Calculated properties

P63/mmc Zr2InN(0001) on Fm-3m CaTe(100) | r²SCAN+rVV10 (remark: this method failed a lab check: work of separation) | work of separation: 1.38 J m⁻²
CuBSe2(103)/Sr2PdO3(001) stack | r²SCAN+rVV10 with HSE06 band edges | valence band offset of CuBSe2 with respect to Sr2PdO3: -0.14 eV | conduction band offset of CuBSe2 with respect to Sr2PdO3: 0.17 eV